Calculated properties

Within PBEsol, BaSi<sub>16</sub>Sr<sub>7</sub> [#6] (remark: doubtful) is found to have a static permittivity of 22.6.
Within r2SCAN, BiNa<sub>2</sub>Te<sub>4</sub>Y [#10] (biaxial ε<sub>∥</sub> = -2%, (100) plane) is found to have a static permittivity of 22.7.
Mg<sub>3</sub>STe<sub>3</sub>Zn [#25] was studied in PBEsol, where its static permittivity equals 8.7.
Within PBEsol, AlGaS<sub>2</sub>Se [#8] (ε<sub>biax</sub> = +1% in the (100) plane, all other strains zero) is found to have a static permittivity of 9.4.
Within r2SCAN, CsLi<sub>2</sub>O<sub>4</sub>RbZn<sub>2</sub> [#21] (uniaxially strained by +2% along [001]) is found to have a static permittivity of 13.6.
Cs2TiF4Cl2 [C2/m] (-0.8% biaxial strain in the (001) plane) was studied in PBEsol, where its static permittivity equals 5.9.
Within PBEsol, BaSr2BPO3 [P63mc] is found to have a static permittivity of 13.5.
Within r2SCAN, KLi<sub>2</sub>O<sub>4</sub>V [#121] (pressurized to 2.5 GPa) is found to have a static permittivity of 7.4.
Within PBEsol, LaY2LuO6 [P3m1] (-1% biaxial strain in the (0001) plane) is found to have a static permittivity of 21.0.
Within PBEsol, Al<sub>2</sub>AsGaP<sub>2</sub> [#119] is found to have a static permittivity of 11.7.
Within PBEsol, MgO<sub>3</sub>Zn<sub>2</sub> [#36] is found to have a static permittivity of 8.2.
Within r2SCAN, tungsten dinitride (WN<sub>2</sub>) [#187] (biaxial ε<sub>∥</sub> = +1.2%, (10-10) plane) is found to have a static permittivity of 13.6.
Within PBEsol, K2PdH6 [Fm-3m] is found to have a static permittivity of 5.9.
In<sub>4</sub>O<sub>8</sub>Sn [#12] was studied in r2SCAN, where its static permittivity equals 10.3.
lithium niobite (LiNbO<sub>2</sub>) [#194] (biaxial ε<sub>∥</sub> = +2%, (10-10) plane) was studied in r²SCAN+D3(BJ)-ATM, where its static permittivity equals 16.0.
zinc blende magnesium telluride (uniaxially strained by +2% along [001]) was studied in r2SCAN, where its static permittivity equals 7.3. Measurements on unstrained MgTe (β, wurtzite, P63mc) find a static permittivity of 6.1.
CaO<sub>6</sub>Pb<sub>2</sub>Sr [#26] was studied in PBEsol (remark: doubtful), where its static permittivity equals 43.9.
AlAsGa<sub>2</sub>P<sub>2</sub> [#44] (biaxial ε<sub>∥</sub> = +2%, (010) plane) was studied in PBEsol, where its static permittivity equals 13.0.
Within PBEsol, CaCdSe<sub>2</sub> [#166] is found to have a static permittivity of 19.3.
Ba<sub>2</sub>O<sub>3</sub>Zn [#62] was studied in r²SCAN+D3(BJ)-ATM, where its static permittivity equals 16.3.
LiIrTe2 [P-3m1] was studied in r2SCAN (remark: doubtful), where its static permittivity equals 21.9.
Cs<sub>2</sub>F<sub>5</sub>OTa [#107] was studied in r2SCAN, where its static permittivity equals 6.1.
Within PBEsol, MgCdSSe [P3m1] (remark: doubtful) is found to have a static permittivity of 8.4.
CaOSrTe [#186] was studied in r²SCAN+D3(BJ)-ATM, where its static permittivity equals 10.4.